Calculated properties

1. HfO2 (Pca21), W on Hf's site, net spin 0 μB at charge +2 and 1 μB at charge +1: HSE06 + one-dimensional multiphonon theory (remark: from an extrapolated curve; other routes probably dominate; such values missed their lab check badly, and real capture can be far faster) direct multiphonon capture cross-section at 300 K (electron capture at charge +2) 2.2e-24 cm², direct multiphonon capture cross-section at 450 K (electron capture at charge +2) 3.6e-23 cm², direct multiphonon capture coefficient at 300 K (electron capture at charge +2) 1.9e-17 cm³/s, activation energy of the capture cross-section near 300 K (electron capture at charge +2) 0.14 eV
2. monoclinic InGaZnO4 (P2/m, monoclinic), fluorine interstitial next to lithium on the zinc site, cation-ordered structure, total magnetic moment 1 μB for q = -1 and 0 μB for q = -2: DD-r2SCAN + one-dimensional multiphonon theory with HSE06 coupling (remark: the pair isn't bound at some charges; such values missed their lab check badly, and real capture can be far faster) direct multiphonon capture cross-section at 300 K (electron capture at charge -1) 2.8e-17 cm²
3. tetragonal SrTiO3 (I4/mcm), Ag on Ti's site, net spin 2 μB at charge -1 and 1 μB at charge -2: HISS + one-dimensional multiphonon theory with HSE06 coupling (remark: depends on the cell's size; may include a distortion of the host itself; from an extrapolated curve; depends on where the coupling is taken; such values missed their lab check badly, and real capture can be far faster) direct multiphonon capture cross-section at 300 K (electron capture at charge -1) 3.1e-18 cm²
4. 4H-SiC, nitrogen interstitial next to nitrogen on the carbon site, C(k) site, total magnetization 0 μ_B (q = +2) and 1 μ_B (q = +1): HISS + one-dimensional multiphonon theory with HSE06 coupling (remark: the pair isn't bound at some charges; such values missed their lab check badly, and real capture can be far faster) direct multiphonon capture cross-section at 300 K (hole capture at charge +1) 6.1e-18 cm²